DFT results

At the MACE-MPA-0 (machine-learned potential) level, the (010) facet of monoclinic GaAlSb₂ (Cm, monoclinic) (5.6 Å thick layer) shows a surface energy per unit area of 0.16 J/m^2.
At the DFT (PBE) level, Cu3Au-type Pt₃Zn shows a DOS near EF (about ±0.2 eV) of 0.898 states/eV per atom and an average vF of 4.076 10⁵ m/s.
At the DFT-LDA level, the (111) facet of L12 Ni₃Fe (6.0 Å thick layer) shows a theoretical VBM–CBM gap of 0.00 eV.
According to SevenNet-0 (machine-learned potential), the (11-20) surface of PtNiCuAl2 (P3m1) (4.1 Å film) has a surface energy per unit area of 1.37 J/m^2.
At the PET-MAD-S 1.6 (machine-learned potential) level, monoclinic AlIn₅P₂As₃Sb (Cm, monoclinic) shows a vL (polycrystal) of 4.312 km s⁻¹, a transverse sound velocity vt of the polycrystalline aggregate of 2.342 km s⁻¹ and a θD from the mean sound velocity of 258.0 K.
According to HSE06 hybrid DFT, TiGe2O6 (C2/c) has a theoretical direct band gap of 4.982 eV.
At the r2SCAN meta-GGA level, monoclinic Mg₄Ni₃ (C2/m, monoclinic) shows an E_form of -0.01 eV per atom.
At the DFT (PBE) level, the (110) facet of orthorhombic CSi₂ (Imma, orthorhombic) (7.6 Å thick layer) shows a vacuum work function of 4.54 eV.
At the HSE06@PBE level, monoclinic MgCd₄ZnS₆ (Pm, monoclinic) shows a theoretical VBM–CBM gap of 2.54 eV.
According to optB88-vdW, NaNCO (Cm) has an electron effective mass of 0.63 mₑ.
According to DFT (PBE), the (001) facet of C49 titanium disilicide (5.3 Å thick layer) (remark: doubtful: it includes the strain energy of another functional's geometry) has a surface energy per unit area of 1.68 J/m^2.
According to r2SCAN meta-GGA, a neutral zirconium vacancy (V_Zr) (next to 5 S and 1 Se) in monoclinic Zr₂Sn₂S₇Se (Cm, monoclinic) (24-atom supercell) has a mean radial shift ⟨Δr⟩ of the defect's first neighbours (negative if inward) of -0.192 Å and a largest displacement magnitude among host-lattice atoms of 0.802 Å.
At the DFT (PBEsol) level, orthorhombic CuNi₃Sn₂ (Immm, orthorhombic) (remark: doubtful: it includes the strain energy of another functional's geometry) shows an E_form of -0.08 eV per atom.
According to HSE06@PBE, hexagonal InGaO₃ (P6₃/mmc, hexagonal) has a theoretical VBM–CBM gap of 3.43 eV. Measurements on InGaO3 (β-Ga2O3 type, C2/m) find a band gap of 3.3 eV (approximate).
At the PET-OMAD-S (machine-learned potential) level, trigonal Al₂NP (P3m1, trigonal) shows a wavenumber of the lowest-lying optical phonon at the Brillouin zone centre (negative if imaginary) of 141.2 1/cm.
At the r2SCAN meta-GGA level, the (001) facet of cubic tin diselenide (Fd-3m, cubic) (5.5 Å thick layer) shows an IP of 5.77 eV.
At the r2SCAN meta-GGA level, a neutral oxygen self-interstitial (Oᵢ) in monoclinic SnSiO₄ (P2₁, monoclinic) (24-atom supercell) shows a largest displacement magnitude among host-lattice atoms of 0.438 Å.
According to SevenNet-l3i5 (machine-learned potential), a neutral hafnium self-interstitial (Hfᵢ) in orthorhombic Hf₃Ni₂Si₃ (Cmcm, orthorhombic) (48 atoms per supercell, pure elements as reference) has a ΔEf of 3.09 eV.
At the PW91 level, a sheet of ZrAsBr (P3m1) (1 layer) shows a theoretical VBM–CBM gap of 1.66 eV.
According to DFT-LDA, the (11-20) surface of Ge3C (P3m1) (8.9 Å film) has a surface energy per unit area of 0.61 J/m^2.
At the LAK level, a sheet of BiSbS3 (Cm) (1 layer) (remark: doubtful: it includes the strain energy of another functional's geometry) shows an E_form of -0.28 eV per atom.
According to DFT (PBEsol), the (100) surface of BiVO4 (P4/nbm) (5.6 Å film) has an average nearest-neighbour interatomic distance of 1.803 Å, a z_max − z_min of the slab's atomic positions of 4.645 Å and a shortest interatomic contact of 1.653 Å.
According to r2SCAN meta-GGA, a sheet of rhombohedral Sb2Te3 (R-3m) (2 layers) has an IP of 4.84 eV.
At the B3LYP level, the (010) facet of orthorhombic HfZr₃O₈ (Immm, orthorhombic) (10.4 Å thick layer) shows a theoretical VBM–CBM gap of 4.39 eV.